Computed values

crystal & case & theory & remark & result \\
\hline
elementary step NH₃* → NH₂* + H* on CH₂CHCH₂-covered Rh(211) with 2.8 preadsorbed CH₂CHCH₂ per nm² & 1.07 nm² surface supercell & harmonic transition-state theory on RPBE//rev-vdW-DF2 & - & log10(kf/s⁻¹) at 200 °C 0.2; log10(kf/s⁻¹) at 300 °C 2.4; log10(kf/s⁻¹) at 400 °C 4.0; 300 °C reverse rate constant per site at unit coverages, log10(k/s⁻¹) 3.5; log10(sr) at 300 °C, with sr the reactive sticking coefficient without blocking by the layer -12.3 \\
reaction AlH2(Cp)* → AlH(Cp)* + H* on Al-terminated NiAl(100) & - & harmonic transition-state theory on rev-vdW-DF2 & this method missed its lab check on barriers; an adsorbate's ring lies on the surface, and has nearly left its metal & log10(kf/s⁻¹) at 200 °C 7.0; log10(kf/s⁻¹) at 300 °C 8.1; log10(kf/s⁻¹) at 400 °C 9.0; 300 °C reverse rate constant per site at unit coverages, log10(k/s⁻¹) 6.8 \\